{"compound": "MoTaV2Si4", "space_group": "Pmm2", "method": "RPBE", "density of states within about 0.4 eV of the Fermi energy [states/eV per atom]": 0.608}
{"compound": "bcc molybdenum", "method": "r2SCAN meta-GGA", "density of states within about 0.4 eV of the Fermi energy [states/eV per atom]": 0.602}
{"compound": "Ti2HfCN2", "space_group": "Imm2", "method": "DFT (PBE)", "density of states within about 0.4 eV of the Fermi energy [states/eV per atom]": 0.349}
{"compound": "Co9Ta2Ti", "space_group": "P3m1", "method": "DFT (PBEsol)", "density of states within about 0.4 eV of the Fermi energy [states/eV per atom]": 1.367, "spin polarization near E_F [%]": -27.27, "largest atomic spin magnetic moment [Bohr magnetons]": 1.383}
{"compound": "AlSrSi", "space_group": "P-6m2", "system": "Ga at the Si position, 1 in 8", "method": "PW91", "density of states within about 0.4 eV of the Fermi energy [states/eV per atom]": 0.391}
{"compound": "SrZn4Cu", "space_group": "Cmmm", "method": "DFT (PBEsol)", "density of states within about 0.4 eV of the Fermi energy [states/eV per atom]": 0.440, "frequency of the highest optical mode at Γ in the computed cell [cm-1]": 225.1}
{"compound": "FeCaOS", "space_group": "P63mc", "method": "DFT (PBEsol)", "remark": "not the ground state", "density of states within about 0.4 eV of the Fermi energy [states/eV per atom]": 0.606, "spin polarization near E_F [%]": -75.85, "largest atomic spin magnetic moment [Bohr magnetons]": 2.895}
{"compound": "AlAg", "space_group": "Pm", "system": "under +1.5% of biaxial strain in the (001) plane", "method": "PBEsol+D3(BJ)", "remark": "doubtful: the k-mesh, or the interpolation on it, may be too coarse", "density of states within about 0.4 eV of the Fermi energy [states/eV per atom]": 0.318}
{"compound": "Ta", "space_group": "Im-3m", "system": "Mo substituting for Ta, 1 in 32", "method": "DFT (PBEsol)", "density of states within about 0.4 eV of the Fermi energy [states/eV per atom]": 1.224}
{"compound": "TiZrH2", "space_group": "Pmmm", "system": "neutral Ti vacancy, 32-atom cell", "method": "DFT (PBE)", "density of states within about 0.4 eV of the Fermi energy [states/eV per atom]": 0.605}
{"compound": "GaInP2", "space_group": "R-3m", "system": "neutral antisite Ga on the P sublattice, 28-atom cell", "method": "DFT (PBEsol)", "density of states within about 0.4 eV of the Fermi energy [states/eV per atom]": 0.334}
{"compound": "A15 IrTi3", "method": "WC", "density of states within about 0.4 eV of the Fermi energy [states/eV per atom]": 1.271}
{"compound": "Ti7WN8", "space_group": "P-3m1", "method": "RPBE", "density of states within about 0.4 eV of the Fermi energy [states/eV per atom]": 0.544}
{"compound": "vaesite (nickel disulphide)", "system": "Sn at the Ni position, 12.5% Sn", "method": "DFT (PBEsol)", "density of states within about 0.4 eV of the Fermi energy [states/eV per atom]": 0.673}
{"compound": "Hg2MgLi4Ge", "space_group": "R3m", "system": "Pb at the Hg position (8-fold site), 1 in 8", "method": "PBE+D3(BJ)", "density of states within about 0.4 eV of the Fermi energy [states/eV per atom]": 0.223}
{"compound": "Ga3AsSb2", "space_group": "P3m1", "system": "neutral antisite Ga on the As sublattice, 24-atom cell", "method": "DFT (PBE)", "remark": "doubtful", "density of states within about 0.4 eV of the Fermi energy [states/eV per atom]": 0.241}